DFT results

Crystal & Functional & Remark & log10 of the rate constant for desorption in s⁻¹ at 200 °C & log10 of the rate constant for desorption in s⁻¹ at 300 °C & log10 of the rate constant for desorption in s⁻¹ at 400 °C \\
\hline
AlI$_{3}$ adsorbed on the Al/Cu-terminated (001) surface of η2-CuAl, indexed with b < c < a & detailed balance with unit sticking on RPBE//rev-vdW-DF2 & the same calculation in rev-vdW-DF2 missed its lab check on binding energies & 2.6 & 5.0 & 6.8 \\